crystal & space group & method & result \\
\hline
Nb$_6$SbTa & Pm-3 & r²SCAN & unscreened plasma energy of free electrons 2.13 eV; lowest plasmon 20.59 eV; plasmonic quality −ε1/ε2 at 633 nm 0.15; sunlight absorbed by an opaque piece 34 %; daylight through a 10 nm film 17 %; mean interband ε2 from 800 to 2500 nm 79 \\
N$_6$ScY$_5$ & C2/m & r²SCAN & distance to the next valence band 0.00 eV \\
AgCrS$_3$Sn & Cmcm & r²SCAN & largest spin moment within a sphere 2.75 μB; mean spin splitting in the top 1 eV of filled states 0.037 eV; mean spin splitting in the bottom 1 eV of empty states 0.037 eV; best other order less best altermagnet -0.1 meV per magnetic atom \\
C$_6$TaTi$_5$ & C2/m & r²SCAN & absorption of a small sphere in water (400 to 700 nm) 9.7 μm²/μm³; absorption of a small sphere in water (700 to 1350 nm) 6.8 μm²/μm³ \\
ScNi2B4 & Immm & r²SCAN & nearest neighbours (B–B) 1.76 Å; nearest neighbours (Ni–B) 2.02 Å; nearest neighbours (Sc–B) 2.41 Å \\
FrIO$_6$Pt & P312 & r²SCAN & mean electron effective mass 1.80 electron masses \\
RuScZr & C2/m & r²SCAN & states at the Fermi level per eV per atom of its element (Sc 3d) 0.99; states at the Fermi level per eV per atom of its element (Zr 4d) 1.20; states at the Fermi level per eV per atom of its element (Ru 4d) 0.39 \\
MnO$_4$Sr & P2$_1$/c & r2SCAN+U & effective density of valence states at 300 K 2.1e+20 per cm³; distance to the next valence band of its spin 0.00 eV; distance to the valence top of the other spin 1.41 eV \\
Al$_2$Ge$_2$Ra$_3$ & Immm & r²SCAN & interband ε2 (0.5 eV) 5.0; interband ε2 (0.75 eV) 6.8; interband ε2 (1 eV) 13; interband ε2 (1.25 eV) 12; interband ε2 (1.5 eV) 13; interband ε2 (2 eV) 15 \\
CGa$_2$Zr$_6$ & P2$_1$/c & r²SCAN & electrons per atom (filled shells, C 2p) 3.3; band centre from the Fermi level (filled shells, C 2p) -3.18 eV \\
AuBa$_2$Ge$_3$Pt$_4$ & P-4m2 & r²SCAN & density 11.4 g/cm³ \\
C$_9$H$_{12}$Cl$_2$CuN$_4$ & P-1 & r2SCAN+rVV10 & effective density of valence states at 300 K 4.4e+20 per cm³; distance to the next valence band of its spin 0.00 eV; distance to the valence top of the other spin 0.28 eV \\